DFT results

Q: What does DFT-r2SCAN give for Mn<sub>4</sub>Ba<sub>2</sub>AsP<sub>3</sub> (space group P4mm)?
A: The volume is 21.8 Å³/atom.

Task: estimate the DFT-r2SCAN result for Au<sub>7</sub>Sc<sub>22</sub>Sm<sub>4</sub> (space group R-3).
Answer: volume 23.4 Å³/atom